Compound	System	Theory	Remark	Initial-state contribution to the Ga 1s binding energy shift from the average over Ga atoms in the defect-free film [eV]
low-density non-crystalline InGaZnO$_4$ (mass density 5.53 g/cm³)	Ga atom (neighbours O at 1.82, 1.83, 1.85 and 1.87 Å; nearest metal Ga at 2.89 Å), defect-free, melt-quenched sample 8	DFT-r2SCAN	not checked against measurements; a learned potential made the glass	0.23